DFT results

When As substituting for Te in K3SbTe4 in I-43m (1 in 16) is calculated with B3LYP, the total spin moment m<sub>s</sub> of the cell is 2.984 μB and the maximum spin magnetic moment on a single atom is 0.563 μB.
When a sheet of BiSbI2Br4 is calculated with GGA-PBEsol, the ionization potential (IP) is 6.50 eV.
We ran DFT-LDA on Pb2SeSO6 in Pm and found that its effective mass of electrons is 0.57 m0.
We ran DFT-LDA on a (001)-oriented surface of monoclinic hafnium zirconate in P2<sub>1</sub>/c (8.1 Å slab) and found that its ionization potential (IP) is 6.67 eV.
We ran GGA-PBEsol on GeSiS4 in I-4 and found that its formation energy from the elements is -0.51 eV per atom.
When tetragonal CdSnHg<sub>2</sub>TeS<sub>3</sub> in I4/mmm is calculated with GGA-PBEsol (remark: doubtful), the density of states N(E) averaged over approximately E<sub>F</sub> ± 0.4 eV is 0.248 states/eV per atom.
When monoclinic CoAgCu in P2<sub>1</sub>/m is calculated with MACE-MPA-0 (machine-learned potential), the formation energy from the elements is 0.27 eV per atom.
When rhombohedral Sn<sub>2</sub>GeSi<sub>5</sub> in R3m is calculated with GFN1-xTB (tight binding), the compression modulus is 69 GPa.
When a (11-20)-oriented surface of hexagonal NbCu in P6<sub>3</sub>/mmc (4.0 Å slab) is calculated with GGA-PBE (remark: doubtful: it includes the strain energy of another functional's geometry), the surface formation energy is 1.23 J/m^2.
We ran HSE06@PBE on a sheet of WSeTe in P-3m1 (3 layers) (remark: doubtful) and found that its ionization potential (IP) is 4.25 eV.
When an indium substitutional on germanium in orthorhombic GeSiO<sub>4</sub> in C222<sub>1</sub> (1 in every 4 substituted) is calculated with GGA-PBEsol, the substitutional energy is 3.52 eV.
In the lab, Nb2O5 (phase not stated) shows a formation enthalpy of -455.2 kcal/mol (298 K, combustion calorimetry). When R-niobia is calculated with r2SCAN meta-GGA, the formation energy from the elements is -2.94 eV per atom.
We ran MACE-MPA-0 (machine-learned potential) on Ga substituting for Si in HfPdSi in Pnma (1 in 8) and found that its substitutional energy is 0.75 eV.
When a neutral bismuth-site vacancy in tetragonal bismuth oxyselenide in I4/mmm (25-atom cell, chemical potentials of the pure elements) is calculated with GGA-PBEsol, the energy of formation is 4.52 eV.
When a (110) film of ScPdSb (thickness t ≈ 9 Å (ordered-cell indices)) is calculated with GGA-PBE, the ionization potential (IP) is 3.79 eV.
When a sheet of r-boron nitride in R3m (2-layer) is calculated with DFT-LDA, the cleaving energy is 0.19 J/m^2.
We ran rSCAN on a sheet of monoclinic yttrium trichloride in C2/m (1L nanosheet) and found that its harmonic mean of the directional hole effective masses is 2.925 m0.
When a sheet of WVS3Te in Pmn21 (1 layer) is calculated with PBE+D3(BJ) (remark: doubtful), the electron work function is 5.72 eV.
When a nitrogen substitutional on oxygen (site 2 of 4) in monoclinic LaYTa<sub>2</sub>O<sub>8</sub> in P2 (1 in every 16 substituted) is calculated with GGA-PBE, the cell parameter a is 5.247 angstrom, the unit cell dimension b is 5.695 angstrom, the c-axis length is 5.437 angstrom, the avg. dopant–NN distance is 1.963 angstrom and the relative change in mean atomic volume is 0.751 %.
We ran GGA-PBE on a copper substitutional on zinc (site 1 of 5) in monoclinic MgZn<sub>5</sub>O<sub>6</sub> in Cm (1 in every 15 substituted) and found that its total spin moment m<sub>s</sub> of the cell is 1 μB and its maximum spin magnetic moment on a single atom is 0.564 μB.
In the lab, Al (fcc, Fm-3m) shows a mean surface energy of 1.169 J/m² (polycrystal, ultrasonic measurement). We ran PBEsol+D3(BJ) on the (110) surface of Al in Fm-3m (17.0 Å film) (remark: doubtful: it includes the strain energy of another functional's geometry) and found that its surface formation energy is 1.64 J/m^2.
When a (11-20)-oriented surface of trigonal Ga<sub>3</sub>PAs<sub>2</sub> in P3m1 (3.9 Å slab) is calculated with PET-OMat-S (machine-learned potential), the surface formation energy is 0.47 J/m^2.
We ran PBE+D3(BJ) on ReW3S6Se2 in P3m1 and found that its volume is 18.0 Å3/atom.
When Mg3STe2 in C2/m is calculated with GGA-PBEsol, the calculated VBM–CBM gap is 0.35 eV.